Relaxed structures from a DFT study of the gas-phase silylation Rh(EtCp)(cod) + SiH4 → Rh(SiH3)(cod) + EtCpH; EtCpH: 1-ethylcyclopentadiene, cod: 1,5-cyclooctadiene

They can include metastable forms and fragments. Learned potentials proposed many of the starting structures.

The products' complex (15 C, 25 H, 1 Rh and 1 Si atoms, singlet), relaxed in ωB97X-D3(BJ):
42
pbc="F F F"
Rh -0.24 0.088 0.451
C 3.268 -1.498 0.042
H 3.987 -2.168 -0.455
H 2.965 -0.722 -0.678
H 3.792 -0.991 0.865
C 2.055 -2.277 0.548
H 2.397 -3.072 1.238
H 1.57 -2.797 -0.296
C 1.029 -1.443 1.271
C 1.337 -0.683 2.563
H 1.481 -1.357 3.434
C 0.005 0.064 2.593
H -0.21 0.898 3.265
C -1.001 -0.898 2.214
H -2.063 -0.873 2.458
C -0.359 -1.85 1.382
H -0.836 -2.696 0.886
C -2.292 0.854 0.09
H -2.832 0.744 1.034
C -1.389 1.918 0.006
H -1.302 2.579 0.874
C -0.957 2.525 -1.315
H -0.165 3.259 -1.108
H -1.797 3.101 -1.745
C -0.436 1.49 -2.33
H 0.367 1.949 -2.924
H -1.224 1.219 -3.05
C 0.107 0.208 -1.701
H 1.161 0.004 -1.9
C -0.693 -0.911 -1.418
H -0.173 -1.875 -1.408
C -2.192 -1.016 -1.623
H -2.542 -1.894 -1.057
H -2.418 -1.226 -2.687
C -2.948 0.222 -1.131
H -3.028 0.974 -1.93
H -3.984 -0.055 -0.88
Si 1.498 1.717 0.482
H 1.975 2.171 -0.865
H 2.776 1.346 1.161
H 2.209 -0.025 2.485
H 1.105 2.997 1.16

An intermediate (15 C, 25 H, 1 Rh and 1 Si atoms, singlet), relaxed in ωB97X-D3(BJ):
42
pbc="F F F"
Rh -1.008 -0.954 0.614
C -1.006 -0.611 -4.197
H -0.285 -0.722 -5.022
H -1.82 -1.336 -4.354
H -1.443 0.399 -4.259
C -0.33 -0.831 -2.839
H 0.117 -1.838 -2.804
H 0.497 -0.114 -2.719
C -1.299 -0.676 -1.701
C -2.165 -1.674 -1.192
H -2.179 -2.72 -1.498
C -3.029 -1.076 -0.211
H -3.832 -1.582 0.324
C -2.709 0.317 -0.135
H -3.2 1.057 0.496
C -1.619 0.547 -1.018
H -1.144 1.51 -1.207
C 0.439 0.102 1.775
H 0.402 -0.153 2.841
C 1.1 -0.868 0.977
H 1.375 -1.769 1.533
C 2 -0.669 -0.232
H 1.623 -1.271 -1.072
H 2.98 -1.111 0.024
C 2.252 0.773 -0.693
H 2.749 0.729 -1.676
H 1.301 1.292 -0.865
C 3.161 1.532 0.251
H 4.217 1.531 -0.046
C 2.887 2.146 1.409
H 3.745 2.6 1.924
C 1.583 2.343 2.138
H 1.736 2.057 3.194
H 1.368 3.427 2.166
C 0.356 1.606 1.593
H 0.18 1.89 0.552
H -0.531 1.949 2.15
Si -1.771 -1.314 2.743
H -0.785 -1.924 3.684
H -2.189 -0.025 3.379
H -0.748 -2.374 1.185
H -2.976 -2.195 2.79
